Formula, Space group, System, Functional, Surface energy σ [J m⁻²]
Sc3AgIn2, P4/mmm, "(110) surface, 4.7 Å film", DFT (r2SCAN), 1.13